Computed values

monoclinic HfO2 (P21/c), In on Hf's site next to Nb on Hf's site, charge +1, spin 1/2, about C1 symmetry, nucleus: Hf with 7 O at 2.04 to 2.23 Å, 2.23 Å from the atom with the most spin; HSE06 (remark: the isotropic part lacks core polarization); isotropic hyperfine coupling constant of ¹⁷⁷Hf: -14.5 MHz; ¹⁷⁷Hf dipolar HFC A_dip (A∥ = A_iso + 2A_dip): -0.70 MHz
hafnon (hafnium silicate), vacant O site paired with a B substitutional on Si, charge 0, spin 1/2, about Cs symmetry, nucleus: Hf with 7 O at 2.10 to 2.29 Å, 3.61 Å from the atom with the most spin; PBEsol on HSE06 geometries (remark: hardly checked against measurements for such a metal; the orbital term is left out, and may be large; the isotropic part lacks core polarization); isotropic hyperfine coupling constant of ¹⁷⁷Hf: 75.3 MHz; ¹⁷⁷Hf dipolar HFC A_dip (A∥ = A_iso + 2A_dip): 9.87 MHz
HZO (Pc), vacant O site paired with a Sr substitutional on Hf, polar orthorhombic phase, Hf and Zr in alternate (001) planes, charge +1, spin 1/2, on the O site with 2 Hf and 1 Zr at a mean 2.11 Å, about C1 symmetry, nucleus: Hf with 7 O at 2.09 to 2.23 Å, 3.81 Å from the atom with the most spin; HSE06 (remark: this charge is never the stable one; the isotropic part lacks core polarization); isotropic hyperfine coupling constant of ¹⁷⁷Hf: -10.8 MHz; ¹⁷⁷Hf dipolar HFC A_dip (A∥ = A_iso + 2A_dip): 1.16 MHz